Formula, Space group, System, Functional, N(E) within ~0.4 eV of EF [states/eV per atom]
calcium ruthenium trioxide, "P6_322, no. 182", "substitutional Y impurity at the Ca site (YCa), 1 in 6", MS-PBEl, 0.554
Nb5Se4, I4/m, -, DFT (LDA), 0.578